Within HISS, Br6 Mg1 Ti1 in R3̄ is found to have a lowest zone-center optical phonon frequency (negative if imaginary) of 63.66 cm⁻¹.

As4 La5 Sb1 in Immm was studied in PET-OMat-S (machine-learned potential), where its lowest zone-center optical phonon frequency (negative if imaginary) equals 55.28 cm⁻¹.

Within r²SCAN, Cd1 Hg1 S1 Te1 in R3m (-2% (0001) biaxial strain) is found to have a lowest zone-center optical phonon frequency (negative if imaginary) of 21.09 cm⁻¹.

TaPt6Sb in P4/mmm was studied in GGA-PBEsol, where its lowest zone-center optical phonon frequency (negative if imaginary) equals 14.64 cm⁻¹.

N4 Nb2 Ta1 V1 in Pmm2 ((001) in-plane biaxial strain of +3%, no out-of-plane cell relaxation) was studied in GGA-PBEsol, where its lowest zone-center optical phonon frequency (negative if imaginary) equals 166.5 cm⁻¹.

Within GGA-PBEsol, S1 Te4 Zn5 in Imm2 is found to have a lowest zone-center optical phonon frequency (negative if imaginary) of 42.23 cm⁻¹.

Au3 Mo1 in R3̄m was studied in MACE-MPA-0 (machine-learned potential), where its lowest zone-center optical phonon frequency (negative if imaginary) equals 36.60 cm⁻¹.

Hf1 Pt7 in Fm3̄m was studied in PET-OMAD-S (machine-learned potential), where its lowest zone-center optical phonon frequency (negative if imaginary) equals 84.52 cm⁻¹.

Bi1 Li1 S1 in P2₁/m was studied in rev-vdW-DF2, where its lowest zone-center optical phonon frequency (negative if imaginary) equals 15.57 cm⁻¹.

Within HSE, C1 Co1 La2 Mg1 in P4/mmm is found to have a lowest zone-center optical phonon frequency (negative if imaginary) of 33.73 cm⁻¹.

Ga2 Ru1 Zr6 in P6̄2m was studied in HSE, where its lowest zone-center optical phonon frequency (negative if imaginary) equals 100.6 cm⁻¹.

Within MACE-MPA-0+D3(BJ) (machine-learned potential), C3H6NSb in C2/c (at 1 GPa) (remark: doubtful: it relaxed to a cell whose proportions differ from the given one's by over 8%) is found to have a lowest zone-center optical phonon frequency (negative if imaginary) of 31.00 cm⁻¹.

Within PET-OMAD-S (machine-learned potential), MgRh4Al3 in Cmmm is found to have a lowest zone-center optical phonon frequency (negative if imaginary) of 137.8 cm⁻¹.

Al3 Ga2 Mg3 Pd1 in P6̄2m was studied in GGA-PBEsol, where its lowest zone-center optical phonon frequency (negative if imaginary) equals 112.8 cm⁻¹.

Within PET-MAD-S 1.6 (machine-learned potential), Hg8 S3 Se4 Te1 in P4/mmm is found to have a lowest zone-center optical phonon frequency (negative if imaginary) of 16.13 cm⁻¹.

Within PET-OMAD-S (machine-learned potential), Ba1 Li1 Te3 Y1 in Cmcm is found to have a lowest zone-center optical phonon frequency (negative if imaginary) of 34.85 cm⁻¹.